Calculated properties

| Crystal | Symmetry | System | Method | Single-crystal elastic constant C33 [GPa] | Single-crystal elastic constant C44 [GPa] | νH | Longitudinal sound velocity vl (polycrystalline) [km/s] | Polycrystalline transverse sound velocity [km/s] | ΘD (elastic) [K] |
|---|---|---|---|---|---|---|---|---|---|
| Ba2AuP | R3m | - | LC-ωPBE+SOC | 39.89 | 11.86 | 0.274 | 2.777 | 1.550 | 153.3 |
| ZrTiNi2Si2 | P-4m2, #115 | on the lattice of ZrTiPt2Si2 | HSE06 | 148.3 | 68.90 | 0.166 | 5.723 | 3.621 | 455.0 |